DFT results

At the r²SCAN+rVV10 level, AgAuS in P21/m shows a cell volume per atom of 22.0 A^3/atom. At the PBEsol level, Ag2Sc4BiAsSe4 in C222 shows a cell volume per atom of 28.1 A^3/atom. At the LDA level, ordered Hf0.5Ti0.5Au in P4mm, No. 99 (P = 7.5 GPa) shows a cell volume per atom of 16.5 A^3/atom. At the r²SCAN level, Rb2KAlF6 in P-3m1 shows a cell volume per atom of 20.5 A^3/atom. According to r²SCAN, Pb7Sn3 in C2/m (+1% biaxial strain in the (001) plane) has a cell volume per atom of 30.4 A^3/atom. According to r²SCAN, CrNb5 in Cmmm, No. 65 (biaxial ε∥ = -1.2%, (010) plane) has a cell volume per atom of 16.9 A^3/atom. At the PET-MAD-S 1.6 (machine-learned potential) level, MoN2 in P-6m2, No. 187 (biaxial ε∥ = -3%, (0001) plane) shows a cell volume per atom of 8.8 A^3/atom. At the MS-PBEl level, Al4NiCo in P4/mmm, No. 123 shows a cell volume per atom of 15.0 A^3/atom.